Simulation summary

1. Al1 H1 Se1 [Pbca]: r2SCAN+rVV10 net magnetic moment 0.0 μB per atom
2. B3 Ir1 Ru6 [P63mc]: r²SCAN net magnetic moment 0.0 μB per atom
3. La8Co2Si5 [P1]: r²SCAN formation energy -0.5 eV per atom
4. O2 Rb1 V1 [I-42d]: r²SCAN largest atomic moment 1.46 μB, magnetisation 0.35 T, lead of parallel spins over the best other order 13 meV per magnetic atom